Calculations on ordered HfGe0.5Si1.5 (C2) with GGA-PBEsol yield a heat of formation of -0.6 eV/atom.
Calculations on yttrium niobate (YNbO4) (P2/c) with GGA-PBE (remark: doubtful: it includes the strain energy of another functional's geometry) yield a heat of formation of -3.2 eV/atom.
With PBE+rVV10L, we obtain for TiMoSi (Ima2) (remark: doubtful: it includes the strain energy of another functional's geometry) a heat of formation of -0.6 eV/atom.
With SevenNet-0 (machine-learned potential), we obtain for CoMnAs2 (Pmn21) a heat of formation of -0.3 eV/atom.